Computed values

Zr<sub>2</sub>Nb<sub>2</sub>Rh (I4/mmm, tetragonal); G0W0 from r2SCAN; hot-electron lifetime at 2 eV (G0W0) 6.5 fs; inelastic mean free path of electrons at 2 eV from one-shot GW 2.1 nm; inelastic mean free path of electrons at 5 eV from one-shot GW 0.5 nm; G0W0 hole lifetime at 2 eV 3.9 fs; hot-hole inelastic mean free path λ<sub>h</sub> at 2 eV from one-shot GW 1.2 nm
Pd2BiTe (P-6m2); G0W0 from r2SCAN; hot-electron lifetime at 2 eV (G0W0) 8.3 fs; inelastic mean free path of electrons at 2 eV from one-shot GW 5.7 nm; inelastic mean free path of electrons at 5 eV from one-shot GW 2.2 nm; G0W0 hole lifetime at 2 eV 7.4 fs; hot-hole inelastic mean free path λ<sub>h</sub> at 2 eV from one-shot GW 2.1 nm
Sc<sub>3</sub>MgN (Pm-3m, cubic); G0W0 from r2SCAN; hot-electron lifetime at 2 eV (G0W0) 3.28 fs; inelastic mean free path of electrons at 2 eV from one-shot GW 0.7 nm; inelastic mean free path of electrons at 5 eV from one-shot GW 0.2 nm; G0W0 hole lifetime at 2 eV 1.6 fs; hot-hole inelastic mean free path λ<sub>h</sub> at 2 eV from one-shot GW 0.8 nm
Nb<sub>4</sub>AlC<sub>2</sub> (P6<sub>3</sub>/mmc, hexagonal), start: r²SCAN; G0W0 from r2SCAN; hot-electron lifetime at 2 eV (G0W0) 6.9 fs; inelastic mean free path of electrons at 2 eV from one-shot GW 2.8 nm; G0W0 hole lifetime at 2 eV 5.7 fs; hot-hole inelastic mean free path λ<sub>h</sub> at 2 eV from one-shot GW 1.4 nm
LiHf3N4 (I4/mmm); G0W0 from r2SCAN; hot-electron lifetime at 2 eV (G0W0) 6.8 fs; inelastic mean free path of electrons at 2 eV from one-shot GW 5.8 nm; inelastic mean free path of electrons at 5 eV from one-shot GW 1.17 nm; G0W0 hole lifetime at 2 eV 31.2 fs; hot-hole inelastic mean free path λ<sub>h</sub> at 2 eV from one-shot GW 9.5 nm
Bi3Te2S2 (C2/m); G0W0 from r2SCAN; hot-electron lifetime at 2 eV (G0W0) 4.4 fs; inelastic mean free path of electrons at 2 eV from one-shot GW 1.6 nm; inelastic mean free path of electrons at 5 eV from one-shot GW 1.4 nm; G0W0 hole lifetime at 2 eV 13.4 fs; hot-hole inelastic mean free path λ<sub>h</sub> at 2 eV from one-shot GW 2.91 nm
MgIr<sub>2</sub> (Cmcm, orthorhombic), start: r²SCAN; G0W0 from r2SCAN; hot-electron lifetime at 2 eV (G0W0) 4.3 fs; inelastic mean free path of electrons at 2 eV from one-shot GW 2.7 nm; G0W0 hole lifetime at 2 eV 2.9 fs; hot-hole inelastic mean free path λ<sub>h</sub> at 2 eV from one-shot GW 1.0 nm; inelastic mean free path of electrons at 5 eV from one-shot GW 1.7 nm
CaAg<sub>2</sub>Al (Pnma, orthorhombic); G0W0 from r2SCAN; hot-electron lifetime at 2 eV (G0W0) 6.7 fs; inelastic mean free path of electrons at 2 eV from one-shot GW 2.6 nm; inelastic mean free path of electrons at 5 eV from one-shot GW 0.4 nm; G0W0 hole lifetime at 2 eV 4.3 fs; hot-hole inelastic mean free path λ<sub>h</sub> at 2 eV from one-shot GW 2.9 nm
ZrPdGe (Pnma, orthorhombic); G0W0 from r2SCAN; hot-electron lifetime at 2 eV (G0W0) 8.0 fs; inelastic mean free path of electrons at 2 eV from one-shot GW 2.0 nm; inelastic mean free path of electrons at 5 eV from one-shot GW 0.5 nm; G0W0 hole lifetime at 2 eV 7.9 fs; hot-hole inelastic mean free path λ<sub>h</sub> at 2 eV from one-shot GW 2.4 nm
Sc<sub>2</sub>SeS (R-3m, rhombohedral); G0W0 from r2SCAN; hot-electron lifetime at 2 eV (G0W0) 2.41 fs; inelastic mean free path of electrons at 2 eV from one-shot GW 0.6 nm; inelastic mean free path of electrons at 5 eV from one-shot GW 0.5 nm; G0W0 hole lifetime at 2 eV 1.8 fs; hot-hole inelastic mean free path λ<sub>h</sub> at 2 eV from one-shot GW 0.7 nm
ScZr<sub>3</sub>N<sub>4</sub> (Pm-3m, cubic); G0W0 from r2SCAN; hot-electron lifetime at 2 eV (G0W0) 6.7 fs; inelastic mean free path of electrons at 2 eV from one-shot GW 5.3 nm; inelastic mean free path of electrons at 5 eV from one-shot GW 1.4 nm; G0W0 hole lifetime at 2 eV 6.5 fs; hot-hole inelastic mean free path λ<sub>h</sub> at 2 eV from one-shot GW 5.6 nm
SrPdAl4 (Pmma), start: r²SCAN; G0W0 from r2SCAN; hot-electron lifetime at 2 eV (G0W0) 8.97 fs; inelastic mean free path of electrons at 2 eV from one-shot GW 4.9 nm; G0W0 hole lifetime at 2 eV 11.2 fs; hot-hole inelastic mean free path λ<sub>h</sub> at 2 eV from one-shot GW 6.1 nm; inelastic mean free path of electrons at 5 eV from one-shot GW 1.0 nm
CsNb<sub>2</sub>S<sub>4</sub> (Pnnm, orthorhombic); G0W0 from r2SCAN; hot-electron lifetime at 2 eV (G0W0) 9.0 fs; inelastic mean free path of electrons at 2 eV from one-shot GW 1.5 nm; inelastic mean free path of electrons at 5 eV from one-shot GW 1.0 nm; G0W0 hole lifetime at 2 eV 6.3 fs; hot-hole inelastic mean free path λ<sub>h</sub> at 2 eV from one-shot GW 1.4 nm
Ba<sub>2</sub>MgSn<sub>6</sub> (P-3m1, trigonal); G0W0 from r2SCAN; hot-electron lifetime at 2 eV (G0W0) 9.2 fs; inelastic mean free path of electrons at 2 eV from one-shot GW 4.8 nm; inelastic mean free path of electrons at 5 eV from one-shot GW 1.0 nm; G0W0 hole lifetime at 2 eV 7.3 fs; hot-hole inelastic mean free path λ<sub>h</sub> at 2 eV from one-shot GW 3.0 nm
Ti<sub>3</sub>SiN<sub>2</sub> (P6<sub>3</sub>/mmc, hexagonal); G0W0 from r2SCAN; hot-electron lifetime at 2 eV (G0W0) 3.8 fs; inelastic mean free path of electrons at 2 eV from one-shot GW 0.8 nm; inelastic mean free path of electrons at 5 eV from one-shot GW 0.3 nm; G0W0 hole lifetime at 2 eV 6.0 fs; hot-hole inelastic mean free path λ<sub>h</sub> at 2 eV from one-shot GW 3.1 nm
TlTi3Te6 (P-3m1); G0W0 from r2SCAN; hot-electron lifetime at 2 eV (G0W0) 2.81 fs; inelastic mean free path of electrons at 2 eV from one-shot GW 0.8 nm; inelastic mean free path of electrons at 5 eV from one-shot GW 0.9 nm; G0W0 hole lifetime at 2 eV 6.6 fs; hot-hole inelastic mean free path λ<sub>h</sub> at 2 eV from one-shot GW 2.1 nm
C14 Nb<sub>2</sub>Co<sub>3</sub>Si; G0W0 from r2SCAN; hot-electron lifetime at 2 eV (G0W0) 4.5 fs; inelastic mean free path of electrons at 2 eV from one-shot GW 1.4 nm; inelastic mean free path of electrons at 5 eV from one-shot GW 0.6 nm; G0W0 hole lifetime at 2 eV 3.2 fs; hot-hole inelastic mean free path λ<sub>h</sub> at 2 eV from one-shot GW 0.44 nm
LiAl (Pm-3m, cubic); G0W0 from r2SCAN; hot-electron lifetime at 2 eV (G0W0) 10.1 fs; inelastic mean free path of electrons at 2 eV from one-shot GW 11.0 nm; inelastic mean free path of electrons at 5 eV from one-shot GW 2.5 nm; G0W0 hole lifetime at 2 eV 9.1 fs; hot-hole inelastic mean free path λ<sub>h</sub> at 2 eV from one-shot GW 8.8 nm
Y<sub>2</sub>B<sub>3</sub> (Cmcm, orthorhombic), start: r²SCAN; G0W0 from r2SCAN; hot-electron lifetime at 2 eV (G0W0) 4.7 fs; inelastic mean free path of electrons at 2 eV from one-shot GW 2.9 nm; G0W0 hole lifetime at 2 eV 4.4 fs; hot-hole inelastic mean free path λ<sub>h</sub> at 2 eV from one-shot GW 1.2 nm; inelastic mean free path of electrons at 5 eV from one-shot GW 0.9 nm
Ca2Pd3Ge (R-3m); G0W0 from r2SCAN; hot-electron lifetime at 2 eV (G0W0) 8.1 fs; inelastic mean free path of electrons at 2 eV from one-shot GW 2.4 nm; inelastic mean free path of electrons at 5 eV from one-shot GW 0.5 nm; G0W0 hole lifetime at 2 eV 13.8 fs; hot-hole inelastic mean free path λ<sub>h</sub> at 2 eV from one-shot GW 3.6 nm
Hf<sub>4</sub>BN<sub>3</sub> (Pm-3m, cubic); G0W0 from r2SCAN; hot-electron lifetime at 2 eV (G0W0) 10.0 fs; inelastic mean free path of electrons at 2 eV from one-shot GW 7.6 nm; inelastic mean free path of electrons at 5 eV from one-shot GW 1.3 nm; G0W0 hole lifetime at 2 eV 13.1 fs; hot-hole inelastic mean free path λ<sub>h</sub> at 2 eV from one-shot GW 6.9 nm
Zr<sub>3</sub>InH<sub>2</sub> (Ama2, orthorhombic); G0W0 from r2SCAN; hot-electron lifetime at 2 eV (G0W0) 5.2 fs; inelastic mean free path of electrons at 2 eV from one-shot GW 2.6 nm; inelastic mean free path of electrons at 5 eV from one-shot GW 0.3 nm; G0W0 hole lifetime at 2 eV 3.3 fs; hot-hole inelastic mean free path λ<sub>h</sub> at 2 eV from one-shot GW 0.7 nm
W5Si3-type Cr<sub>5</sub>Si<sub>3</sub>; G0W0 from r2SCAN; hot-electron lifetime at 2 eV (G0W0) 4.0 fs; inelastic mean free path of electrons at 2 eV from one-shot GW 0.4 nm; inelastic mean free path of electrons at 5 eV from one-shot GW 0.4 nm; G0W0 hole lifetime at 2 eV 5.1 fs; hot-hole inelastic mean free path λ<sub>h</sub> at 2 eV from one-shot GW 0.5 nm
Sc<sub>2</sub>OsZn (P4/mmm, tetragonal); G0W0 from r2SCAN; hot-electron lifetime at 2 eV (G0W0) 10.1 fs; inelastic mean free path of electrons at 2 eV from one-shot GW 2.9 nm; inelastic mean free path of electrons at 5 eV from one-shot GW 0.5 nm; G0W0 hole lifetime at 2 eV 6.5 fs; hot-hole inelastic mean free path λ<sub>h</sub> at 2 eV from one-shot GW 1.8 nm
CaRhP (P213); G0W0 from r2SCAN; hot-electron lifetime at 2 eV (G0W0) 8.4 fs; inelastic mean free path of electrons at 2 eV from one-shot GW 2.2 nm; inelastic mean free path of electrons at 5 eV from one-shot GW 0.5 nm; G0W0 hole lifetime at 2 eV 6.0 fs; hot-hole inelastic mean free path λ<sub>h</sub> at 2 eV from one-shot GW 0.7 nm
Ag<sub>5</sub>Zn<sub>4</sub>Al (P4/mmm, tetragonal); G0W0 from r2SCAN; hot-electron lifetime at 2 eV (G0W0) 21.8 fs; inelastic mean free path of electrons at 2 eV from one-shot GW 19.3 nm; inelastic mean free path of electrons at 5 eV from one-shot GW 4.9 nm; G0W0 hole lifetime at 2 eV 14.3 fs; hot-hole inelastic mean free path λ<sub>h</sub> at 2 eV from one-shot GW 15.3 nm
Nb<sub>5</sub>Se<sub>4</sub> (I4/m, tetragonal); G0W0 from r2SCAN; hot-electron lifetime at 2 eV (G0W0) 6.2 fs; inelastic mean free path of electrons at 2 eV from one-shot GW 1.5 nm; inelastic mean free path of electrons at 5 eV from one-shot GW 0.6 nm; G0W0 hole lifetime at 2 eV 6.8 fs; hot-hole inelastic mean free path λ<sub>h</sub> at 2 eV from one-shot GW 1.6 nm
V<sub>4</sub>CN (C2/m, monoclinic), start: r²SCAN; G0W0 from r2SCAN; hot-electron lifetime at 2 eV (G0W0) 4.6 fs; inelastic mean free path of electrons at 2 eV from one-shot GW 1.0 nm; G0W0 hole lifetime at 2 eV 6.2 fs; hot-hole inelastic mean free path λ<sub>h</sub> at 2 eV from one-shot GW 1.3 nm; inelastic mean free path of electrons at 5 eV from one-shot GW 0.3 nm
Ti2Si (I4/mcm); G0W0 from r2SCAN; hot-electron lifetime at 2 eV (G0W0) 5.2 fs; inelastic mean free path of electrons at 2 eV from one-shot GW 1.4 nm; inelastic mean free path of electrons at 5 eV from one-shot GW 0.4 nm; G0W0 hole lifetime at 2 eV 3.7 fs; hot-hole inelastic mean free path λ<sub>h</sub> at 2 eV from one-shot GW 1.3 nm
Ru<sub>3</sub>Rh<sub>7</sub> (C2/m, monoclinic); G0W0 from r2SCAN; hot-electron lifetime at 2 eV (G0W0) 3.5 fs; inelastic mean free path of electrons at 2 eV from one-shot GW 3.8 nm; inelastic mean free path of electrons at 5 eV from one-shot GW 2.3 nm; G0W0 hole lifetime at 2 eV 3.7 fs; hot-hole inelastic mean free path λ<sub>h</sub> at 2 eV from one-shot GW 1.7 nm
Y<sub>4</sub>Ni<sub>3</sub>Ge (Pmm2, orthorhombic); G0W0 from r2SCAN; hot-electron lifetime at 2 eV (G0W0) 3.6 fs; inelastic mean free path of electrons at 2 eV from one-shot GW 1.2 nm; inelastic mean free path of electrons at 5 eV from one-shot GW 0.3 nm; G0W0 hole lifetime at 2 eV 4.3 fs; hot-hole inelastic mean free path λ<sub>h</sub> at 2 eV from one-shot GW 0.4 nm
Sr<sub>4</sub>GaSn<sub>3</sub> (Pmm2, orthorhombic); G0W0 from r2SCAN; hot-electron lifetime at 2 eV (G0W0) 5.4 fs; inelastic mean free path of electrons at 2 eV from one-shot GW 2.54 nm; inelastic mean free path of electrons at 5 eV from one-shot GW 0.8 nm; G0W0 hole lifetime at 2 eV 3.2 fs; hot-hole inelastic mean free path λ<sub>h</sub> at 2 eV from one-shot GW 1.2 nm